Computed values

HSE06+rVV10 on r2SCAN+rVV10 geometries run on single Y atom on free-standing 1H-MoS₂ monolayer with a double O_S substitution at one S column (remark: the same calculation in r2SCAN+rVV10 missed its lab check) finished: binding energy at the most stable site, relative to the free atom (positive = bound) = 4.15 eV, penetration transition-state energy vs. free atom = -0.62 eV, ΔE at the most stable site, relative to an adatom on the defect-free sheet = -1.56 eV, energy of the penetration transition state referenced to the adatom on the pristine sheet = 1.97 eV
ωB97X-D3(BJ) run on product-side complex on the gas-phase ligand-exchange pathway from IrF₆ + BCl₃ to IrClF₅ + BCl₂F, spin-3/2 state finished: Ir-F bond length (bond that breaks during the reaction) = 3.48 Å, bond order (Mayer) of the Ir–F bond broken on going from reactants to products = 0.00, B-Cl bond length (bond that breaks during the reaction) = 3.29 Å, bond order (Mayer) of the B–Cl bond broken on going from reactants to products = 0.00, Ir-Cl bond distance (bond that forms during the reaction) = 2.31 Å, Ir-Cl MBO (bond formed on reaction) = 0.74
RPBE run on C54 TiSi₂, vacancy-germanium pair (V_{Ti}–Ge_{Ti}), lowest-energy state along the hop path (remark: a rival form or path lies close; not checked against measurements) finished: minimum principal component of the elastic dipole tensor (positive = expansive) = -7.0 eV, middle principal value of the elastic dipole tensor P_ij (positive = expands the crystal) = 1.8 eV, largest eigenvalue of the defect force-dipole tensor (positive when the defect expands the lattice) = 8.6 eV
PBEsol ΔSCF on r2SCAN geometries run on TiN(001)/a-SiO₂/TiN(001) stack with 1.7 extra O atoms per nm², N atom (bonded to 6 Ti at 2.01 to 2.13 Å; 3.0 Å from the defect's centre; 4.2 Å into the electrode from the electrode's outer plane) at an N vacancy (4.2 Å into the electrode from the electrode's outer plane) in a stack (remark: atoms' shifts narrowly missed their lab check; one small model of the interface) finished: N 1s core-level binding energy referenced to E_F and calibrated against one experimental peak = 397.62 eV, N 1s XPS chemical shift from the mean line of the electrode interior in the defect-free stack = 0.18 eV, initial-state term of the N 1s XPS chemical shift, measured from the mean peak position within the electrode of the model without the defect = 0.14 eV, N 1s BE shift due to core-hole screening, relative to the mean line inside the electrode with the defect absent = 0.04 eV
r2SCAN+rVV10 run on a free-standing (001) film of 6 cation layers cut from anatase (I41/amd) TiO2, 2×2 cell, with 3 HCl taken up on each face per 57 Å² cell (remark: not checked against measurements; sensitive to the arrangement of H) finished: mean bond length of Cl bound to 1 cation (at the face with the lower vacuum level) = 2.36 Å, mean Bader charge of Cl bound to 1 cation (at the face with the lower vacuum level) = -0.62 e, average bond length of 2-fold coordinated Cl at the surface with the lower vacuum level = 2.46 Å, average Bader charge Q_B of chlorine with 2 neighbouring cations at the face where the vacuum level is lower = -0.62 e, average bond length of 2-fold coordinated O at the surface with the lower vacuum level = 1.78 Å, average Bader charge Q_B of oxygen with 2 neighbouring cations at the face where the vacuum level is lower = -1.03 e
PBE0-D3(BJ) run on the gas-phase reaction SnMe4 + H2O → SnMe3(OH) + CH4 finished: size of the imaginary frequency along the reaction coordinate at the transition state = 1278 cm⁻¹, length of the O-H bond being cleaved at the first-order saddle point = 1.182 Å, length of the Sn-C bond being cleaved at the first-order saddle point = 2.547 Å, C···H separation in the TS structure for the nascent bond = 1.437 Å, Sn···O separation in the TS structure for the nascent bond = 2.242 Å
PBE0-D3(BJ)/SMD//B3LYP-D4 run on Si–N scission by H₃PO₄(aq) at Si(OH)₂-NH in cyclo-Si(OH)₂NH(SiH₂NH) (Si3N4 cluster model), 3 additional explicit water molecules, 1 M etchant, associative mechanism (remark: this method missed its lab check; rough, as its top isn't a saddle; ωB97M-V's Si-N barriers are far below those from measured etch rates) finished: ΔG‡ at 25 °C (maximum rise in G from the reactants or any prior minimum) = 8.7 kJ/mol, common logarithm of the transition-state theory (TST) rate per bond per second in 1 molar etchant at 25 °C = 11.3
r2SCAN on r2SCAN+rVV10 geometries run on a free-standing (111) film of 5 cation layers cut from polar orthorhombic (Pca21) Hf0.5Zr0.5O2, polar axis c, Hf and Zr in alternate planes, with 1 × (O replaced by 2 F) on each face per 45 Å² cell (remark: not checked against measurements; includes the effect of the field from its faces' net charge) finished: surface excess energy per unit area, averaged over the top and bottom surfaces and referenced to the crystal and free HF and H₂O at 0 K = 0.557 J m⁻², E_rel w.r.t. bulk monoclinic P21/c, HF(g) and H₂O(g) at 0 K = 212.3 meV per cation, E_sub per substitution of 2 F for one O on the pristine slab, using HF and producing H₂O (negative when energetically favoured) = -2.427 eV